First-principles data

crystal, symmetry, functional, volume [Å³/atom]
LiPd2P, Fm-3m, r²SCAN, 13.0